Simulation summary

one Ar atom on free-standing monolayer h-BN with a four-atom hole (one N and its three neighbours) whose 6 rim atoms each carry one H, at the transition state for passing through by r2SCAN+rVV10 => widening of the opening (mean in-plane move of the nearest H atoms away from the guest) 0.16 Å
one Ar atom on free-standing monolayer 1H-MoS2 with one Mo vacancy, at the transition state for passing through by r2SCAN+rVV10 => widening of the opening (mean in-plane move of the nearest S atoms away from the guest) 0.40 Å